First-principles data

Formula, Symmetry, System, Theory, Remark, Result
trigonal CdSiAsCl, P3m1, -, DFT (LDA), doubtful, mean density of states in a window of roughly ±0.2 eV centred on EF 0.255 states/eV per atom
monoclinic CuWSe4, P2/m, -, rev-vdW-DF2, -, mean density of states in a window of roughly ±0.2 eV centred on EF 0.476 states/eV per atom
tetragonal ordered Cd0.5Zn0.5O, P4mm, on the lattice of CdSnO2, vdW-DF-C09, doubtful: it relaxed to a cell whose proportions differ from the given one's by over 8%, mean density of states in a window of roughly ±0.2 eV centred on EF 0.141 states/eV per atom
hexagonal Ag2Hg, P6/mmm, -, PW91, -, mean density of states in a window of roughly ±0.2 eV centred on EF 0.323 states/eV per atom
hexagonal TiCu, P-6m2, -1.6% biaxial strain in the (0001) plane, DFT-PBEsol, -, "mean density of states in a window of roughly ±0.2 eV centred on EF 0.985 states/eV per atom; avg. Fermi velocity vF 3.153 10⁵ m/s; average in-plane normal stress (+ tensile, − compressive) -3.856 GPa"
SrZrTe6, -, "2D sheet, +2.4% biaxial strain in its plane", DFT-PBEsol, -, mean density of states in a window of roughly ±0.2 eV centred on EF 0.448 states/eV per atom; average in-plane stress (tensile positive) 3.983 N/m
rhombohedral MoAsI, R3m, -, DFT (LDA), -, mean density of states in a window of roughly ±0.2 eV centred on EF 0.246 states/eV per atom; avg. Fermi velocity vF 3.534 10⁵ m/s
orthorhombic Pt4Pd2GeSi2, Immm, +3% uniaxial strain along [010], DFT-PBE, -, "mean density of states in a window of roughly ±0.2 eV centred on EF 0.337 states/eV per atom; ΔE vs. the undeformed cell 4.965 meV per atom; σ (uniaxial, tension positive) 3.201 GPa"